Simulation summary

formula, symmetry, theory, remark, enthalpy of mixing ΔH_mix from the Amm2 end members W2IrRh5 and V2IrRh5 [meV/atom]
VWIrRh5, Amm2, WC, doubtful: it includes the strain energy of another functional's geometry, -3.404